Within PBEsol, Ba$_2$ZrPbO$_6$ (P4/mmm, #123) ([001] axis strained uniaxially by -1%) is found to have an energy relative to the unstrained structure of 1.147 meV per atom and an applied uniaxial stress (σ > 0 for tension) of -2.516 GPa.
Within LDA, ZrMoTe$_4$ (P2/m, #10) is found to have a density of electronic states g(E) within roughly 0.2 eV on either side of the Fermi level of 0.713 states/eV per atom.
Within MACE-MPA-0 (machine-learned potential), NbMoO$_5$ (I4mm, #107) is found to have an average volume per atom of 18.9 A^3/atom.
Pb2TiSnO6 (I4/m) was studied in WC, where its calculated E$_{gap}$ equals 2.24 eV.